| Compound | Space group | Case | Method | non-dissociative H2S adsorption energy E_ads with the chosen functional [eV] |
|---|---|---|---|---|
| Cu2CdSnSeS3 | Cm, monoclinic | (010) surface plane | r2SCAN+rVV10 | -0.93 |